Simulation summary

crystal, case, theory, remark, result
OH-terminated amorphous InGaZnO₄ (6.9 OH nm⁻²), "band of the Si-O stretch of OH bonded to Ga and Si (one mode per cell) at the reacting site after the step O-SiH2(NHtBu)* + H2O → O-SiH2(OH)* + tBuNH2 (earlier: SiH2(NHtBu)2 binds at O-H and loses NHtBu as tBuNH2), A_cell = 1.2 nm²", rev-vdW-DF2, "one small patch, and a learned potential made the glass; the product may have lower forms", average interatomic distance in the bonds that stretch 1.686 angstrom
OH-terminated amorphous SiO₂ (4.1 OH nm⁻²), "band of the O-H stretch of hydrogen-bonded OH bonded to Si (the higher in wavenumber of 2 such; one mode per cell) at the reacting site before the step O-H* + SiMe3(NEt2) → O-SiMe2(NEt2)* + CH4, A_cell = 1.5 nm²", GGA-PBEsol, "one small patch, and a learned potential made the glass", average interatomic distance in the bonds that stretch 0.991 angstrom
(0001) surface of β-Si₃N₄ bearing 6.0 NH₂ and 6.0 NH per square nanometer, "band of the symmetric N-H stretch of weakly hydrogen-bonded NH2 bonded to Si (2 modes per cell) at the reacting site after the step N-H* + HfBr4 → N-HfBr3* + HBr, A_cell = 1.5 nm²", r2SCAN+rVV10, the product may have lower forms, "average interatomic distance in the bonds that stretch 1.013 angstrom; k_∥ (Cartesian, interatomic, along the bond) 40.9 eV/Å²; H···Br hydrogen-bond length 2.59 angstrom"
bare Mo(110), "band of the antisymmetric C-H stretch of CH3 bonded to Mo and Si (2 modes per cell) at the reacting site before the step Cl* + SiMe3* → SiMe3Cl (earlier: SiMe3Cl dissociates at its bond to Cl), 1.1 nm² cell", rev-vdW-DF2, -, average interatomic distance in the bonds that stretch 1.103 angstrom
bare iridium (111) substrate, "band of the Ir-H stretch of IrH bonded to 9 Ir (2 modes per cell) at the reacting site after the step H2 → H* + H* (H2 dissociates at a bond to H), A_cell = 1.0 nm²", GGA-PBEsol, the product may have lower forms, average interatomic distance in the bonds that stretch 1.599 angstrom
"NH₂/H-terminated Si(100)-(2×1) (one of each per dimer, all NH₂ on the same side of the dimer row)", "band of the N-C stretch of CH3 bonded to N (mixed with the C-C stretch of CH3 bonded to C; N-C stretch of CH2 bonded to C and N; 2 modes per cell) at the reacting site after the step N-H* + Hf(NEtMe)4 → N-Hf(NEtMe)3* + HNEtMe, A_cell = 1.2 nm²", GGA-PBEsol, the product may have lower forms, average interatomic distance in the bonds that stretch 1.445 angstrom